Calculated properties

Within r2SCAN meta-GGA, YBiO2Se (Cmcm) is found to have a volume per atom of 18 A^3/atom.

Within r2SCAN meta-GGA, Pd$_{2}$Zn$_{3}$ (R$\bar{3}$m) is found to have a volume per atom of 14 A^3/atom.

V$_{4}$Mo (R$\bar{3}$m) was studied in r2SCAN meta-GGA, where its volume per atom equals 14 A^3/atom.

Within DFT (PBEsol), HgAu$_{5}$Cu$_{2}$ (I4/mmm) is found to have a volume per atom of 16 A^3/atom.

Within r2SCAN meta-GGA, Na2CuBi (Cmcm) is found to have a volume per atom of 26 A^3/atom.

NiCu3 (Cmmm) was studied in EAM (force field), where its volume per atom equals 12 A^3/atom.

Within DFT (PBEsol), GeMoCSn (P-4m2) is found to have a volume per atom of 19 A^3/atom.

SrIrCuZn (R3m) (uniaxially strained by -1.5% along [1$\bar{1}$00]) was studied in HSE06 hybrid DFT, where its volume per atom equals 21 A^3/atom.

Within optB86b-vdW, AuGeP (P3m1) is found to have a volume per atom of 18 A^3/atom.

C$_{2}$F$_{4}$ (tetrafluoroethene) (P2$_{1}$/c) (at 4 gigapascals) was studied in r²SCAN+rVV10, where its volume per atom equals 10 A^3/atom.

Within r²SCAN+rVV10, KBa$_{2}$SbO$_{5}$ (Immm) is found to have a volume per atom of 17 A^3/atom.

Hf$_{2}$ZrTi$_{3}$Al$_{6}$ (C2/m) was studied in r2SCAN meta-GGA, where its volume per atom equals 17 A^3/atom.

Hf$_{2}$O (Pnnm) was studied in DFT (PBEsol), where its volume per atom equals 15 A^3/atom.

Sc$_{2}$GeSe (R$\bar{3}$m) was studied in HSE12, where its volume per atom equals 21 A^3/atom.

W$_{2}$AlC (P6$_{3}$/mmc) was studied in TM, where its volume per atom equals 13 A^3/atom.

Within MACE-MPA-0 (machine-learned potential), SnHgS$_{2}$ (P3m1) (remark: doubtful: it relaxed to a cell whose proportions differ from the given one's by over 8%) is found to have a volume per atom of 35 A^3/atom.